DFT results

| crystal | symmetry | system | method | average outward displacement of the defect's nearest neighbors [Å] | displacement d_max of the most displaced host atom [Å] |
|---|---|---|---|---|---|
| Ge3N4 | I-43d | neutral Ge vacancy, 28-atom cell | PBE | 0.012 | 0.098 |